We ran r²SCAN on r²SCAN+rVV10 geometries on a surface Hf atom (bonded to 4 F and 4 O; 2.2 Å below the adsorbate-free surface's top heavy atom) beside intact adsorbed HNMe2 on fluorinated monoclinic HfO2(-111), with 18.3 F per nm² (coverage 0.76 per nm²) (remark: the surface is metastable, as it has a lower form; a bond of the surface opens) and found that its ground-state Bader charge of Hf is 2.73 e and its net Bader charge of the core-ionized hafnium atom, core-hole charge included is 2.92 e.